Task: estimate the RPBE-D3//r²SCAN+rVV10 result for AlMe2(OiPr) adsorbed on fluorinated monoclinic HfO2(001), with 7.6 bridging F per nm² (coverage 0.95 per nm², intact) (remark: not checked against measurements; one of several forms of this termination; counts from the monomer, though the vapour can be largely dimers; the surface is metastable, as it has a lower form).
Answer: binding energy to the surface (negative if bound) -2.34 eV

Task: estimate the r²SCAN+rVV10//rev-vdW-DF2 result for SiH<sub>3</sub>OCH(CH<sub>2</sub>N(CH<sub>3</sub>)<sub>2</sub>)(CH<sub>3</sub>)* on NiSi(111) (Ni/Si termination) (remark: the same calculation in rev-vdW-DF2 missed its lab check; some starts fell apart, so it may be short-lived).
Answer: ΔE<sub>ads</sub> (negative for stable adsorption) -1.30 eV and formation energy, gas references CH<sub>4</sub>, NH<sub>3</sub>, H<sub>2</sub>O, SiH<sub>4</sub> and H<sub>2</sub> 3.07 eV

Q: What does HSE06-D3//r²SCAN+rVV10 give for MeSH adsorbed on α-quartz SiO2(0001) with 9.7 geminal silanols per nm² (molecularly adsorbed at 0.70 per nm²) (remark: the same calculation in r2SCAN+rVV10 missed its lab check)?
A: The binding energy to the surface (negative if bound) is -0.40 eV.

Task: estimate the HSE06-D3//r²SCAN+rVV10 result for pyrrole adsorbed on Si(100)-(2×1), with one Cl on each dimer atom (molecularly adsorbed at 0.85 per nm²) (remark: not checked against measurements).
Answer: binding energy to the surface (negative if bound) -0.30 eV

Task: estimate the RPBE-D3//r²SCAN+rVV10 result for adsorption structure of SiH<sub>2</sub>Cl<sub>2</sub> on bare, non-hydroxylated β-Ga<sub>2</sub>O<sub>3</sub>(010) (molecularly adsorbed at 0.73 per nm²) (remark: not checked against measurements; the surface is metastable, as it has a lower form; at best metastable, as a reacted form is lower in r2SCAN+rVV10).
Answer: binding energy to the surface (negative if bound) -1.48 eV

Task: estimate the RPA+rSE@PBEsol//r²SCAN+rVV10 result for HF on Si<sub>0.5</sub>Ge<sub>0.5</sub>(100) with Si–OH and Ge–H on every dimer, arranged on alternate sides of the row (molecularly adsorbed at 0.82 per nm²) (remark: not checked against measurements; one random arrangement of the alloy).
Answer: binding energy to the surface (negative if bound) -0.68 eV

Q: What does RPBE-D3//r²SCAN+rVV10 give for InMe3 adsorbed on hydroxylated anatase TiO2(001), with 4.7 terminal OH per nm² (molecularly adsorbed at 0.78 per nm²) (remark: not checked against measurements; the real surface's reconstruction is left out)?
A: The binding energy to the surface (negative if bound) is -0.80 eV.

Task: estimate the r²SCAN+rVV10 result for ZrCp(NMe2)3 adsorbed on bare AlN(10-10) (coverage 0.59 per nm², intact) (remark: not checked against measurements; partly dissociated, with a bond stretched by over 18%; at best metastable, as a reacted form is lower in r2SCAN+rVV10).
Answer: binding energy to the surface (negative if bound) -4.41 eV